DFT results

ordered Rb0.5Li0.5Cl (#129), uniaxially strained by +1.6% along [001] | PBEsol | lowest optical phonon at the zone centre (negative if imaginary): 38.49 cm⁻¹ | mean electronic relative permittivity: 2.603 | long-wavelength refractive index (mean over directions): 1.613 | birefringence (extraordinary less ordinary index): -0.022
Hg3BiClI2 (Pm) | r2SCAN (remark: doubtful) | lowest optical phonon at the zone centre (negative if imaginary): -37.08 cm⁻¹
Zn2SnSiN4 (#82), (001) in-plane biaxial strain of +2% | r2SCAN | lowest optical phonon at the zone centre (negative if imaginary): 162.1 cm⁻¹ | mean electronic relative permittivity: 5.757 | long-wavelength refractive index (mean over directions): 2.399
MgBiSbF12 (#1) | rVV10 | lowest optical phonon at the zone centre (negative if imaginary): 70.25 cm⁻¹